First-principles data

isolated slab with 8 metal-atom layers built from bulk ferroelectric Pca21 ZrO2 in the (101) orientation, c as the polar axis, uptake of 2 H2O per surface plus transfer of 1 H⁺ from the positive to the negative surface, cell area 37 Å² | r2SCAN+rVV10 (remark: not checked against measurements; sensitive to the arrangement of H; the k-mesh can miss a band edge) | ionisation energy (polarization's positive face) 6.65 eV | ionisation energy (polarization's negative face) 5.63 eV | electron affinity (polarization's positive face) 2.30 eV | electron affinity (polarization's negative face) 1.29 eV | calculated band gap (counting any surface states) 4.35 eV
free-standing (001) slab of nonpolar orthorhombic (Pbcn) HfO2 with 5 cation layers, hkl relative to a 4.9 Å × 5.7 Å × 5.2 Å cell, unpassivated | one-shot HSE06 on r2SCAN+rVV10 orbitals and geometries (remark: not checked against measurements; the k-mesh can miss a band edge) | ionisation energy (mean of both faces) 7.58 eV | electron affinity (mean of both faces) 2.40 eV | calculated band gap (counting any surface states) 5.18 eV
a free-standing (100) film of 6 cation layers cut from monoclinic (P21/c) Hf0.5Zr0.5O2, Hf and Zr in alternate planes, with 1 × (O replaced by 2 F) on each face per 27 Å² cell | r2SCAN+rVV10 (remark: the same calculation in HSE06 missed its lab check; the k-mesh can miss a band edge) | ionisation energy (from the bulk band edge, face with the higher vacuum level) 9.09 eV | ionisation energy (from the bulk band edge, face with the lower vacuum level) 8.98 eV